Relaxed structures from a DFT study of Zn on Al's site near the interface of amorphous Al2O3 on amorphous InGaZnO4

They can include metastable forms and reference structures, such as a clean host or a free molecule. Learned potentials proposed many of the starting structures, and made any amorphous part.

A periodic cell (Al51Ga20In20O158Zn21, charge +1), relaxed in HSE06:
270
Lattice="11 0 0 0 11 0 0 0 25.6374" pbc="T T T"
O 7.576 9.471 0.227
O 0.258 9.913 0.228
Ga 8.307 3.762 0.305
In 2.593 3.974 0.491
O 5.703 7.2 0.637
Zn 6.918 0.237 0.666
Zn 3.534 0.572 0.678
In 9.408 9.084 1.048
Ga 5.694 5.321 1.067
O 8.993 5.336 1.073
In 10.963 6.143 1.145
In 3.587 7.537 1.06
O 1.398 7.721 1.115
O 5.843 3.237 1.173
O 3.843 5.414 1.297
O 3.059 2.236 1.646
O 9.088 2.698 1.617
Zn 0.001 2.901 1.617
O 3.34 9.835 1.592
O 0.39 0.967 1.725
Zn 1.461 9.659 1.814
O 0.928 4.491 2.192
O 5.827 0.312 2.346
O 9.664 7.548 2.521
O 8.801 10.581 2.484
Ga 5.821 2.136 2.575
O 6.399 5.59 2.855
Zn 8.458 5.814 2.92
Ga 10.364 0.313 3.082
O 4.321 7.729 3.062
Ga 2.862 2.063 3.446
Zn 8.866 2.89 3.52
O 0.412 9.748 3.482
In 4.28 9.911 3.463
O 1.08 6.74 3.714
O 7.171 2.096 3.827
O 4.619 2.711 3.889
Ga 10.759 7.999 3.944
Zn 5.011 4.717 3.976
Ga 1.369 4.9 3.972
In 7.379 10.943 4.13
O 2.936 0.398 4.153
Zn 2.901 7.149 4.245
O 9.324 4.58 4.267
In 6.042 7.366 4.268
O 1.661 3.041 4.388
O 6.025 9.424 4.441
O 10.129 1.49 4.484
O 3.23 5.217 4.577
O 7.912 6.944 5.015
Zn 1.616 10.223 5.005
O 2.981 8.874 5.088
Ga 5.726 2.458 5.507
O 6.182 4.266 5.547
O 8.748 10.117 5.504
Zn 0.161 3.008 5.693
O 10.64 8.165 5.738
O 0.883 4.957 5.903
O 6.608 0.943 5.956
In 8.273 5.055 5.954
O 5.076 6.876 6.104
In 2.821 4.111 6.398
In 9.778 0.59 6.465
O 4.163 2.399 6.603
In 8.672 8.274 6.561
Zn 0.306 6.598 6.71
O 0.845 10.816 6.702
In 3.911 8.364 6.875
Zn 2.766 1 7.07
O 9.78 2.648 7.072
O 1.537 2.614 7.231
Zn 5.66 5.428 7.348
O 4.188 10.457 7.254
O 9.419 6.351 7.374
O 1.772 7.777 7.551
In 6.406 10.86 7.659
O 7.477 4.455 7.787
O 7.096 8.864 7.813
Ga 0.842 9.371 7.87
O 8.464 0.481 8.142
O 4.018 4.552 8.066
In 8.097 2.59 8.526
Ga 4.418 2.75 8.584
O 10.156 9.136 8.611
O 6.089 1.943 8.696
In 0.244 3.062 8.812
Zn 8.576 5.548 9.006
O 4.233 8.386 8.978
O 3.35 1.204 9.1
Ga 3.918 10.286 9.134
O 5.968 6.158 9.241
O 2.007 9.838 9.311
Zn 2.332 7.738 9.505
O 10.989 1.166 9.62
In 6.321 8.186 9.633
O 9.45 3.811 9.714
O 5.72 10.412 9.764
In 9.394 10.96 9.964
Zn 1.71 0.572 10.13
O 1.564 3.95 10.146
Ga 10.01 7.963 10.089
O 8.374 7.08 10.219
Ga 4.736 5.318 10.285
O 0.553 7.03 10.253
O 4.452 3.479 10.42
Zn 6.148 1.228 10.571
O 8.093 1.505 10.596
O 3.267 6.492 10.691
Ga 2.823 3.101 11.271
O 9.74 9.399 11.278
In 1.429 5.613 11.488
O 2.196 1.457 11.747
In 9.151 2.883 11.737
O 5.912 8.498 11.946
O 3.374 9.32 11.889
O 5.458 5.926 11.976
Zn 7.572 6.274 11.953
Ga 4.273 7.527 11.984
O 5.242 1.195 12.246
O 8.104 4.51 12.421
Zn 4.968 10.314 12.447
O 10.904 3.981 12.519
O 2.758 4.375 12.591
O 10.179 1.276 12.751
Ga 9.808 8.833 13.048
Ga 0.999 1.178 13.095
O 10.979 5.369 13.094
O 8.283 7.723 13.186
O 0.529 8.085 13.191
Ga 2.226 8.986 13.32
Zn 4.397 4.922 13.404
O 3.267 7.237 13.478
Ga 5.936 2.004 13.7
O 7.788 2.155 13.764
Ga 6.704 8.42 13.785
O 1.445 10.624 13.918
O 5.873 3.807 14.017
Al 7.739 4.038 14.08
O 6.245 10.163 14.082
O 1.051 2.47 14.339
Al 0.06 3.918 14.33
O 9.518 9.903 14.506
In 9.295 1.022 14.757
Zn 0.644 6.958 14.762
O 9.397 3.735 14.931
O 7.468 5.548 15.048
O 3.062 9.14 15.074
O 5.711 7.578 15.203
O 4.182 5.623 15.335
Al 3.678 7.443 15.309
O 5.351 1.418 15.389
O 10.071 7.186 15.718
Al 1.916 10.345 15.677
Al 6.194 10.889 15.686
Al 5.854 5.627 15.832
O 2.099 6.688 15.834
O 3.12 3.324 15.865
O 0.784 4.309 15.934
Al 9.764 8.933 15.999
Al 1.453 2.478 16.097
Al 2.559 4.987 16.113
O 7.845 0.264 16.219
Al 8.528 6.476 16.184
O 2.224 0.925 16.305
O 8.089 8.303 16.326
O 10.518 1.86 16.431
Al 4.629 2.692 16.45
O 0.4 9.619 16.382
Al 9.65 3.433 16.752
O 5.744 4.061 16.817
O 5.487 9.741 16.798
Al 6.438 8.2 16.939
O 8.871 5.044 17.243
O 8.011 2.717 17.314
O 6.714 6.372 17.338
O 4.034 7.617 17.315
Al 7.244 4.246 17.702
O 2.691 10.085 17.667
Al 7.888 1.046 17.806
O 4.288 1.853 17.943
O 2.548 5.132 17.891
Al 4.171 9.275 17.869
O 1.526 2.552 18.036
Al 2.615 0.984 18.15
Al 0.941 9.528 18.093
Al 2.737 6.828 18.295
O 10.304 3.454 18.498
O 1.369 7.888 18.537
O 10.202 9.056 18.638
O 6.47 0.468 18.665
Al 10.894 1.745 18.672
Al 1.171 4.265 18.68
O 6.703 8.458 18.72
O 0.882 0.176 18.827
O 9.336 0.757 18.758
O 0.114 5.688 18.893
Al 9.451 5.011 19.217
Al 7.196 6.764 19.164
O 8.938 6.793 19.29
Al 10.702 7.389 19.272
O 7.439 4.713 19.377
Al 5.098 1.456 19.497
O 4.529 9.322 19.642
Al 9.476 10.262 19.693
Al 6.363 9.922 19.818
O 3.315 0.83 19.896
O 3.445 6.716 19.934
O 0.467 1.896 20.445
O 1.88 4.209 20.366
O 5.934 6.364 20.351
O 5.963 2.77 20.459
O 7.981 10.14 20.519
Al 0.979 0.176 20.729
Al 4.829 7.736 20.733
Al 6.13 4.6 20.812
O 5.554 0.321 20.898
O 9.758 4.686 20.948
O 2.039 9.72 20.852
O 0.096 7.436 21.001
Al 3.734 10.417 20.972
Al 2.945 5.461 21.058
O 10.435 10.384 21.11
Al 1.299 2.971 21.501
O 6.192 8.756 21.451
O 4.37 4.558 21.646
Al 6.587 1.641 21.826
Al 0.052 5.754 21.818
Al 1.643 8.145 21.774
O 3.608 8.243 21.998
O 1.823 6.265 22.156
Al 7.575 9.599 22.15
O 8.248 2.335 22.253
O 7.173 4.844 22.314
Al 8.855 4.186 22.396
O 1.003 0.464 22.537
O 2.692 2.444 22.52
O 0.434 3.966 22.637
O 3.852 10.914 22.77
Al 4.142 3.356 22.926
Al 10.6 10.239 22.886
O 6.982 0.095 23.009
O 9.052 9.069 22.995
O 5.6 2.376 23.135
O 9.784 5.926 23.092
Al 2.465 0.843 23.319
O 0.752 8.844 23.272
O 5.031 6.454 23.596
Al 4.151 7.921 23.626
Al 6.577 5.763 23.715
Al 5.343 10.841 23.738
Al 9.287 7.455 23.761
Al 8.694 1.723 23.872
O 9.988 0.531 24.18
O 9.306 3.539 24.199
O 7.585 7.165 24.185
O 5.371 9.132 24.236
Al 0.093 3.929 24.329
O 4.068 3.483 24.688
O 2.835 8.065 24.759
O 2.132 0.534 24.974
Al 5.716 2.646 25.028
Al 1.044 8.398 25.008
O 6.7 4.621 25.108
O 5.19 0.813 25.231
O 7.5 1.957 25.184
O 1.003 5.126 25.218
O 10.271 7.661 25.227
Al 6.564 8.224 25.184
O 0.561 2.569 25.333
Al 0.424 0.747 25.496

A periodic cell (Al51Ga20In20O158Zn21, net moment 1 μB), relaxed in HSE06:
270
Lattice="11 0 0 0 11 0 0 0 25.6374" pbc="T T T"
O 7.589 9.456 0.243
O 0.279 9.9 0.22
Ga 8.315 3.732 0.301
In 2.596 3.963 0.479
O 5.718 7.179 0.646
Zn 6.928 0.22 0.681
Zn 3.56 0.561 0.695
Ga 5.703 5.301 1.073
O 8.994 5.309 1.069
In 3.602 7.522 1.075
O 1.41 7.708 1.125
In 9.425 9.084 1.057
O 5.848 3.227 1.175
In 10.961 6.132 1.151
O 3.85 5.399 1.292
O 3.075 2.234 1.637
O 9.094 2.674 1.619
Zn 0.005 2.888 1.612
O 3.356 9.817 1.592
O 0.394 0.955 1.722
Zn 1.478 9.658 1.809
O 0.921 4.482 2.18
O 5.823 0.302 2.346
O 9.665 7.531 2.515
O 8.806 10.575 2.493
Ga 5.823 2.123 2.575
O 6.409 5.576 2.857
Zn 8.456 5.803 2.915
Ga 10.37 0.312 3.087
O 4.342 7.717 3.069
Ga 2.873 2.054 3.433
Zn 8.862 2.882 3.517
O 0.412 9.739 3.463
In 4.288 9.903 3.468
O 1.097 6.736 3.691
O 7.174 2.082 3.824
O 4.625 2.703 3.883
Ga 1.372 4.898 3.949
Ga 10.769 7.984 3.928
Zn 5.023 4.712 3.981
O 2.926 0.387 4.13
Zn 2.916 7.137 4.248
In 7.397 10.937 4.152
O 1.661 3.038 4.344
O 9.321 4.569 4.262
In 6.056 7.367 4.289
O 6.035 9.425 4.438
O 10.122 1.48 4.49
O 3.232 5.205 4.548
O 7.929 6.958 5.012
Zn 1.606 10.213 4.995
O 2.981 8.873 5.066
Ga 5.736 2.452 5.505
O 6.193 4.256 5.543
O 8.766 10.13 5.533
Zn 0.124 2.985 5.616
O 10.664 8.156 5.711
O 0.868 4.939 5.868
In 8.271 5.071 5.948
O 6.623 0.939 5.956
O 5.061 6.873 6.101
In 2.8 4.072 6.343
In 9.779 0.579 6.535
O 4.16 2.374 6.566
In 8.716 8.287 6.591
Zn 0.327 6.591 6.693
O 0.837 10.797 6.686
In 3.899 8.378 6.865
Zn 2.757 0.978 7.041
O 9.748 2.649 7.047
O 1.507 2.551 7.113
O 4.147 10.479 7.237
O 9.444 6.346 7.343
Zn 5.626 5.433 7.379
O 1.784 7.768 7.537
In 6.404 10.889 7.674
O 7.475 4.513 7.79
O 7.058 8.871 7.751
Ga 0.839 9.355 7.855
O 3.965 4.536 7.995
O 8.45 0.512 8.223
In 8.091 2.658 8.536
Ga 4.405 2.767 8.529
O 10.128 9.087 8.485
O 6.093 2.001 8.641
In 0.248 3.026 8.703
O 4.209 8.422 8.945
Zn 8.605 5.596 8.995
O 3.31 1.243 9.102
Ga 3.904 10.321 9.131
O 5.9 6.124 9.264
O 1.986 9.835 9.309
O 10.98 1.147 9.544
Zn 2.33 7.738 9.51
In 6.285 8.176 9.547
O 9.529 3.897 9.639
O 5.699 10.522 9.708
O 1.611 3.877 9.976
Ga 9.983 8.017 10.013
In 9.318 0.145 10.11
Zn 1.67 0.543 10.149
O 0.513 7.058 10.223
O 8.364 7.13 10.168
O 4.501 3.451 10.372
Ga 4.715 5.313 10.386
Zn 6.125 1.358 10.543
O 8.092 1.754 10.645
O 3.221 6.501 10.709
Ga 2.843 3.041 11.141
O 9.73 9.47 11.217
In 1.306 5.49 11.337
O 5.958 8.418 11.62
O 2.133 1.47 11.743
In 9.298 3.202 11.701
Zn 7.386 6.526 11.917
O 3.461 9.377 11.891
Ga 4.291 7.561 11.966
O 5.372 5.927 12.059
O 5.359 1.069 12.253
O 7.942 4.66 12.299
O 2.739 4.345 12.392
O 10.838 4.466 12.412
Zn 5.259 10.154 12.369
O 10.136 1.443 12.748
Ga 9.844 8.914 12.982
Ga 0.962 1.308 13.142
O 0.575 8.216 13.116
O 8.312 7.798 13.199
Ga 2.303 9.114 13.305
Zn 4.125 5.029 13.486
O 3.354 7.355 13.539
Ga 5.849 1.961 13.727
O 5.579 3.761 13.846
Al 7.319 4.139 13.829
O 7.71 2.371 13.915
O 1.414 10.722 13.925
Al 0.24 4.188 14.098
O 6.285 10.11 14.154
O 1.03 2.657 14.351
Ga 7.129 8.501 14.402
O 9.511 9.968 14.445
O 1.502 5.369 14.465
In 9.203 1.095 14.726
Zn 0.672 7.086 14.652
O 9.671 4.317 14.944
O 7.329 5.478 15.015
O 3.05 9.236 15.102
Al 3.728 7.549 15.346
O 5.265 1.411 15.412
O 4.101 5.701 15.414
O 5.714 7.582 15.355
O 9.977 7.226 15.544
Al 8.975 5.8 15.655
Al 1.846 10.387 15.68
Al 6.145 10.904 15.748
O 3.025 3.355 15.924
Al 9.715 8.959 15.942
Al 5.781 5.726 15.973
O 2.018 6.925 15.993
Al 2.423 5.033 16.077
O 7.958 8.618 16.135
O 7.795 0.348 16.203
Al 1.351 2.488 16.157
O 2.149 0.946 16.333
O 10.436 1.882 16.255
O 0.349 9.605 16.39
Al 4.553 2.729 16.47
O 0.653 4.156 16.603
Al 9.837 3.494 16.806
O 5.729 4.063 16.798
O 5.474 9.744 16.881
Al 6.491 8.198 17.042
O 8.063 2.757 17.27
O 8.885 5.058 17.253
O 3.947 7.663 17.34
O 6.604 6.382 17.464
Al 7.263 4.259 17.669
O 2.638 10.106 17.708
Al 7.913 1.106 17.798
O 2.589 5.185 17.879
Al 4.126 9.306 17.904
O 4.258 1.851 17.959
Al 0.889 9.508 18.118
Al 2.587 0.971 18.192
O 1.476 2.432 18.184
Al 2.737 6.836 18.373
Al 1.133 4.267 18.499
O 10.225 3.379 18.631
O 1.346 7.88 18.581
O 6.496 0.502 18.677
O 10.155 9.009 18.655
O 9.338 0.748 18.775
O 6.82 8.483 18.774
O 0.817 0.109 18.94
Al 10.886 1.738 18.9
O 0.079 5.664 18.901
Al 7.215 6.736 19.188
Al 9.439 4.967 19.289
Al 10.671 7.35 19.314
O 7.444 4.668 19.378
O 8.934 6.745 19.427
Al 5.097 1.445 19.5
O 4.564 9.299 19.657
Al 9.485 10.247 19.713
Al 6.395 9.938 19.832
O 3.332 0.786 19.917
O 3.469 6.723 19.979
O 1.872 4.208 20.311
O 5.956 6.351 20.386
O 5.955 2.751 20.475
O 0.452 1.827 20.612
O 7.994 10.185 20.566
Al 0.981 0.098 20.811
Al 6.14 4.578 20.807
Al 4.862 7.723 20.773
O 5.567 0.305 20.912
O 2.066 9.672 20.89
O 9.774 4.642 21.011
Al 2.945 5.425 21.039
O 0.114 7.395 21.032
Al 3.756 10.38 21
O 10.429 10.317 21.157
Al 1.345 3 21.483
O 6.219 8.75 21.48
O 4.37 4.531 21.642
Al 6.589 1.621 21.825
Al 1.664 8.099 21.798
Al 0.079 5.719 21.851
O 3.645 8.245 22.026
O 1.863 6.242 22.168
Al 7.596 9.591 22.174
O 8.246 2.307 22.257
O 7.174 4.817 22.324
Al 8.84 4.141 22.419
O 2.707 2.4 22.507
O 1.026 0.34 22.619
O 0.519 3.979 22.658
O 3.877 10.896 22.794
Al 4.149 3.328 22.919
Al 10.602 10.174 22.932
O 7.007 0.086 23.043
O 9.053 9.038 23.037
O 5.609 2.354 23.142
O 9.822 5.892 23.145
Al 2.484 0.817 23.34
O 0.745 8.761 23.296
O 5.043 6.436 23.608
Al 4.173 7.907 23.649
Al 6.585 5.742 23.72
Al 9.305 7.421 23.788
Al 5.364 10.825 23.759
Al 8.683 1.675 23.87
O 9.982 0.501 24.202
O 9.317 3.504 24.188
O 7.6 7.133 24.203
Al 0.098 3.934 24.326
O 5.394 9.116 24.259
O 4.072 3.465 24.681
O 2.856 8.052 24.777
O 2.157 0.546 25.003
Al 5.724 2.638 25.029
Al 1.061 8.365 25.026
O 6.704 4.593 25.105
O 5.208 0.802 25.244
O 7.508 1.946 25.193
O 1.01 5.126 25.225
Al 6.586 8.202 25.199
O 0.565 2.566 25.328
O 10.272 7.646 25.261
Al 0.437 0.74 25.491

A periodic cell (Al51Ga20In20O158Zn21, charge -1), relaxed in HSE06:
270
Lattice="11 0 0 0 11 0 0 0 25.6374" pbc="T T T"
O 0.263 9.891 0.205
Ga 8.293 3.728 0.27
O 7.574 9.463 0.25
In 2.586 3.961 0.481
Zn 6.84 0.218 0.597
O 5.717 7.18 0.648
Zn 3.594 0.542 0.695
O 8.988 5.308 1.021
Ga 5.688 5.299 1.075
In 10.956 6.119 1.132
In 3.598 7.533 1.065
O 1.397 7.692 1.104
In 9.41 9.078 1.082
O 5.84 3.231 1.165
O 3.835 5.409 1.292
O 3.058 2.229 1.617
O 9.053 2.671 1.589
Zn 10.969 2.865 1.596
O 3.352 9.765 1.56
O 0.387 0.937 1.693
Zn 1.479 9.647 1.783
O 5.618 0.331 2.147
O 0.89 4.455 2.186
Ga 5.822 2.09 2.548
O 9.694 7.498 2.515
O 8.858 10.483 2.623
O 6.413 5.581 2.857
Zn 8.455 5.762 2.864
Ga 10.427 0.297 3.103
O 4.395 7.736 3.072
Ga 2.91 2.028 3.414
In 4.381 9.919 3.403
Zn 8.841 2.836 3.504
O 0.47 9.714 3.471
O 1.155 6.713 3.688
O 7.16 1.955 3.808
O 4.652 2.688 3.876
Ga 10.819 7.951 3.916
Zn 5.05 4.705 4.009
Ga 1.369 4.861 3.95
O 2.975 0.348 4.088
O 9.25 4.555 4.22
Zn 2.973 7.125 4.258
In 6.119 7.404 4.275
O 6.174 9.482 4.347
O 10.108 1.521 4.403
O 1.713 2.995 4.359
In 7.629 10.943 4.397
O 3.243 5.185 4.544
Zn 1.683 10.163 4.98
O 7.965 6.995 5.054
O 3.078 8.849 5.103
Ga 5.76 2.393 5.5
O 6.221 4.198 5.538
Zn 0.118 2.771 5.601
O 10.729 8.106 5.704
O 0.829 4.845 5.837
O 8.928 10.202 5.846
In 8.269 5.075 5.93
O 6.705 0.95 6.074
O 5.141 6.841 6.083
In 2.784 3.986 6.287
O 4.164 2.299 6.535
Zn 0.363 6.514 6.656
In 8.789 8.257 6.656
O 1.009 10.709 6.734
In 4.005 8.337 6.89
Zn 2.796 0.896 7.055
O 1.506 2.489 7.117
O 9.762 2.507 7.129
In 9.96 0.391 7.172
O 9.486 6.302 7.335
O 4.239 10.427 7.3
Zn 5.639 5.386 7.382
O 1.878 7.623 7.539
O 7.502 4.504 7.784
O 7.07 8.834 7.779
Ga 0.968 9.207 7.828
In 6.454 10.872 7.793
O 3.957 4.49 7.929
O 10.233 9.014 8.42
Ga 4.394 2.741 8.489
O 8.403 0.446 8.587
O 6.081 1.994 8.644
In 8.082 2.642 8.556
In 0.271 3.054 8.699
Zn 8.627 5.614 8.988
O 4.257 8.357 8.979
O 3.308 1.221 9.084
Ga 3.929 10.255 9.187
O 10.933 1.032 9.324
O 5.918 6.069 9.281
O 2.034 9.764 9.32
Zn 2.367 7.647 9.527
O 9.553 3.917 9.612
In 6.333 8.124 9.578
O 5.674 10.525 9.819
Zn 1.641 0.524 10.031
O 1.595 3.901 10.008
Ga 10.03 8.071 10.042
O 8.407 7.156 10.166
O 4.505 3.424 10.344
O 0.543 7.071 10.305
Ga 4.745 5.282 10.431
In 9.369 0.377 10.568
Zn 6.056 1.437 10.561
O 7.993 1.951 10.73
O 3.244 6.459 10.758
Ga 2.841 3.02 11.109
O 9.787 9.48 11.289
In 1.355 5.506 11.474
O 2.084 1.445 11.644
In 9.268 3.344 11.669
O 6.003 8.377 11.652
O 3.5 9.366 11.889
Zn 7.391 6.581 11.981
Ga 4.315 7.546 12.009
O 5.383 5.911 12.089
O 5.361 1.1 12.29
Zn 5.29 10.167 12.346
O 10.139 1.328 12.444
O 2.815 4.273 12.41
O 10.844 4.433 12.413
O 7.974 4.756 12.379
Ga 0.933 1.279 13.052
Ga 9.905 8.871 13.062
O 0.609 8.174 13.233
O 8.344 7.811 13.259
Ga 2.321 9.092 13.303
Zn 4.218 4.943 13.495
O 3.338 7.378 13.557
Ga 5.937 2.001 13.726
O 7.824 2.345 13.9
O 5.748 3.792 13.906
O 1.402 10.722 13.876
Al 7.526 4.164 13.956
Al 0.166 4.197 14.13
O 6.321 10.144 14.144
O 0.825 2.577 14.314
O 1.399 5.349 14.432
Ga 7.151 8.531 14.447
O 9.502 9.963 14.504
In 9.201 1.04 14.777
O 9.515 4.339 14.879
Zn 0.781 7.116 14.882
O 7.336 5.559 15.066
O 3.071 9.284 15.092
O 5.703 7.614 15.341
O 5.271 1.46 15.389
O 4.114 5.704 15.357
Al 3.717 7.578 15.38
Al 1.837 10.411 15.638
Al 8.97 5.863 15.712
O 10.003 7.258 15.653
Al 6.127 10.945 15.731
O 2.961 3.38 15.837
Al 2.396 5.109 15.98
Al 5.77 5.75 15.958
Al 1.297 2.503 16.12
Al 9.69 8.971 16.065
O 7.769 0.368 16.227
O 2.165 6.988 16.205
O 7.918 8.618 16.192
O 2.119 0.971 16.295
O 10.369 1.863 16.294
Al 4.503 2.776 16.425
O 0.358 9.643 16.373
O 0.531 4.137 16.541
Al 9.769 3.478 16.842
O 5.685 4.092 16.794
O 5.461 9.823 16.873
Al 6.373 8.201 17.052
O 8.004 2.798 17.281
O 8.877 5.065 17.275
O 4.158 7.715 17.381
O 6.601 6.368 17.472
Al 7.21 4.324 17.673
O 2.631 10.141 17.697
Al 7.873 1.143 17.811
O 2.558 5.144 17.819
O 4.224 1.89 17.917
Al 4.131 9.367 17.903
O 1.432 2.446 18.14
Al 2.678 6.882 18.109
Al 0.889 9.539 18.093
Al 2.567 1.007 18.153
Al 1.11 4.285 18.457
O 10.191 3.388 18.645
O 1.322 7.933 18.604
O 10.098 9.037 18.555
O 6.462 0.54 18.685
O 9.302 0.774 18.78
O 6.761 8.504 18.777
O 0.783 0.122 18.931
Al 10.86 1.752 18.894
O 0.055 5.686 18.862
Al 7.192 6.772 19.188
Al 9.414 4.998 19.269
Al 10.661 7.377 19.278
O 7.423 4.705 19.387
O 8.915 6.782 19.407
Al 5.067 1.498 19.47
O 4.532 9.371 19.657
Al 9.461 10.254 19.679
O 3.425 6.757 19.831
Al 6.361 9.969 19.832
O 3.305 0.846 19.884
O 1.844 4.203 20.257
O 5.927 2.797 20.442
O 5.927 6.389 20.383
O 7.973 10.187 20.542
O 0.437 1.838 20.603
Al 4.79 7.745 20.688
Al 0.953 0.111 20.803
Al 6.106 4.62 20.794
O 5.535 0.362 20.904
Al 2.913 5.468 20.905
O 2.063 9.709 20.886
O 9.751 4.672 20.99
O 0.067 7.432 21.007
Al 3.733 10.453 20.962
O 10.41 10.309 21.127
Al 1.333 3.024 21.457
O 6.16 8.794 21.464
O 4.323 4.575 21.59
Al 6.556 1.671 21.799
Al 0.049 5.745 21.819
Al 1.647 8.105 21.75
O 3.603 8.181 21.996
O 1.829 6.24 22.078
Al 7.566 9.599 22.15
O 8.225 2.322 22.227
O 7.156 4.84 22.307
Al 8.822 4.158 22.396
O 2.688 2.416 22.493
O 0.997 0.348 22.615
O 0.494 3.989 22.634
O 3.841 10.895 22.759
Al 4.112 3.388 22.891
Al 10.577 10.17 22.911
O 6.983 0.101 23.016
O 9.022 9.044 23.015
O 5.592 2.437 23.101
O 9.805 5.908 23.128
Al 2.462 0.83 23.331
O 0.721 8.756 23.272
O 5.02 6.414 23.641
Al 4.148 7.883 23.618
Al 6.572 5.747 23.715
Al 5.335 10.805 23.699
Al 8.658 1.673 23.838
Al 9.287 7.433 23.776
O 9.953 0.494 24.179
O 9.298 3.506 24.16
O 7.582 7.143 24.193
O 5.372 9.107 24.238
Al 0.083 3.922 24.304
O 4.045 3.497 24.661
O 2.836 8.04 24.753
O 2.158 0.543 24.998
Al 5.699 2.662 24.989
Al 1.043 8.359 25.005
O 5.167 0.826 25.14
O 6.69 4.593 25.092
O 7.477 1.948 25.154
O 0.998 5.107 25.214
Al 6.569 8.207 25.192
O 0.535 2.551 25.306
O 10.248 7.652 25.254
Al 0.43 0.728 25.471
